Pb2ZrTiO6 (P4mm)
functional: r2SCAN meta-GGA
bulk modulus: 108 GPa
experimental value: PbZr0.5Ti0.5O3 (alloy): bulk modulus = 76 GPa (ceramic, sample possibly porous)